First-principles data

HfZrO₄ (Pc, no. 7), W at the Hf position, net spin 1 μB at charge +1 and 2 μB at charge 0; DD-r2SCAN (remark: such barriers missed their lab check, and real ones can be far lower); classical electron trapping barrier from configuration-coordinate potential energy curves, defect charge +1 before capture: 0.76 eV; Marcus barrier for electron capture in charge state +1: 0.72 eV
monoclinic ZrO₂, Hg at the Zr position, net spin 1 μB at charge -3 and 0 μB at charge -4; r2SCAN meta-GGA (remark: one charge is never the lowest (negative U); it has rearranged away from the named sites; such barriers missed their lab check, and real ones can be far lower); classical electron trapping barrier from configuration-coordinate potential energy curves, defect charge -3 before capture: 0.00 eV; Marcus barrier for electron capture in charge state -3: 0.00 eV